## Ag₂Se₃SnTeZn (space group Cm)
N12 results
cell volume per atom: 27.4 Å^3/atom